First-principles data

PBEsol+SOC predicts that a (001)-oriented film of YS (thickness ~11 Å, Mn replacing the outermost Y atoms) has an electronic density of states near the Fermi level (within about 0.2 eV) of 0.414 states/eV per atom, a largest local spin magnetic moment μ_spin of 4.075 Bohr magnetons and a maximum on-site orbital magnetic moment (absolute value) of 0.014 Bohr magnetons. r²SCAN gives Ti4C2AsP (P-6m2, hexagonal) an electronic density of states near the Fermi level (within about 0.2 eV) of 0.616 states/eV per atom. r2SCAN+rVV10+SOC gives Hf3Zr3GaBi2 (P-62m, hexagonal) an electronic density of states near the Fermi level (within about 0.2 eV) of 0.351 states/eV per atom. HISS predicts that In3Sn (Pm-3m, cubic) (remark: doubtful) has an electronic density of states near the Fermi level (within about 0.2 eV) of 0.347 states/eV per atom and a mean Fermi velocity ⟨vF⟩ of 13.29 10⁵ m/s. GGA-PBEsol gives a (100)-oriented surface of Y2Pt2In (P4/mbm, tetragonal) (7.7 Å thick) (remark: doubtful) an electronic density of states near the Fermi level (within about 0.2 eV) of 0.696 states/eV per atom. GGA-PBEsol predicts that a (11-20)-oriented surface of IrCo3Ni2 (P3m1, trigonal) (6.4 Å thick) has an electronic density of states near the Fermi level (within about 0.2 eV) of 1.425 states/eV per atom, a spin polarization near EF of -50.93 % and a largest local spin magnetic moment μ_spin of 1.937 Bohr magnetons. HISS predicts that a (001) film of TiTaSn (about 7 Å thick, with Al for the outermost Sn) has an electronic density of states near the Fermi level (within about 0.2 eV) of 1.043 states/eV per atom. GGA-PBEsol gives Sc5MnCu4 (P4/mmm) an electronic density of states near the Fermi level (within about 0.2 eV) of 0.909 states/eV per atom, a spin polarization near EF of -27.37 % and a largest local spin magnetic moment μ_spin of 1.662 Bohr magnetons. r²SCAN predicts that a (100)-oriented surface of BaMoFeP2 (I-4m2, tetragonal) (3.9 Å thick) has an electronic density of states near the Fermi level (within about 0.2 eV) of 0.405 states/eV per atom, a spin polarization near EF of 16.28 % and a largest local spin magnetic moment μ_spin of 2.563 Bohr magnetons. r²SCAN gives a (100)-oriented film of Mg2ScSn3 (film thickness ca. 9 Å, Miller indices {110} in the underlying tetragonal lattice, In substitution at the outermost Mg positions) an electronic density of states near the Fermi level (within about 0.2 eV) of 0.489 states/eV per atom. r2SCAN+SOC predicts that the (100) surface of CaRuCuSi2 (I-4m2) (11.9 Å film) has an electronic density of states near the Fermi level (within about 0.2 eV) of 0.483 states/eV per atom. DFT-LDA predicts that Ag4Cu (Cmcm, orthorhombic) has an electronic density of states near the Fermi level (within about 0.2 eV) of 0.259 states/eV per atom. HISS gives Sc2CuSe (Cmcm, orthorhombic) an electronic density of states near the Fermi level (within about 0.2 eV) of 0.386 states/eV per atom. vdW-DF-C09 predicts that CoPt4Cu5 (P-1, triclinic) has an electronic density of states near the Fermi level (within about 0.2 eV) of 0.897 states/eV per atom, a spin polarization near EF of -47.65 % and a largest local spin magnetic moment μ_spin of 1.900 Bohr magnetons. GGA-PBEsol predicts that a (010)-oriented surface of Nb2Co3Cu (Ama2, orthorhombic) (12.3 Å thick) has an electronic density of states near the Fermi level (within about 0.2 eV) of 1.331 states/eV per atom, a spin polarization near EF of -2.92 % and a largest local spin magnetic moment μ_spin of 1.086 Bohr magnetons. BEEF-vdW predicts that BaPd2Al5 (Immm, orthorhombic) has an electronic density of states near the Fermi level (within about 0.2 eV) of 0.336 states/eV per atom. r2SCAN+SOC predicts that a (100)-oriented surface of Ag8As (I4/mmm, tetragonal) (8.7 Å thick) has an electronic density of states near the Fermi level (within about 0.2 eV) of 0.337 states/eV per atom. r²SCAN predicts that a (100)-oriented surface of BaIrPtGa2 (P4/nmm, tetragonal) (4.4 Å thick) has an electronic density of states near the Fermi level (within about 0.2 eV) of 0.619 states/eV per atom. HSE predicts that a (101)-oriented surface of Y8InSe4 (I4/m, tetragonal) (3.8 Å thick) has an electronic density of states near the Fermi level (within about 0.2 eV) of 0.680 states/eV per atom. r²SCAN gives a (100)-oriented surface of LaNiGe3 (I4mm, tetragonal) (6.6 Å thick) an electronic density of states near the Fermi level (within about 0.2 eV) of 0.492 states/eV per atom. MGGAC gives the (0001) surface of CrRu3 (P63/mmc) (4.2 Å film) an electronic density of states near the Fermi level (within about 0.2 eV) of 1.147 states/eV per atom. r²SCAN predicts that Pb2CGe (R3m) has an electronic density of states near the Fermi level (within about 0.2 eV) of 0.240 states/eV per atom and a mean Fermi velocity ⟨vF⟩ of 5.803 10⁵ m/s. HISS gives a (001)-oriented film of BaNiGe (about 8 Å thick, orientation given in the ordered crystal's axes, with silicon in place of the outermost germanium) an electronic density of states near the Fermi level (within about 0.2 eV) of 0.422 states/eV per atom. r²SCAN predicts that a (101)-oriented surface of MnAl (P4/mmm, tetragonal) (10.7 Å thick) has an electronic density of states near the Fermi level (within about 0.2 eV) of 0.547 states/eV per atom, a spin polarization near EF of -37.01 % and a largest local spin magnetic moment μ_spin of 3.339 Bohr magnetons.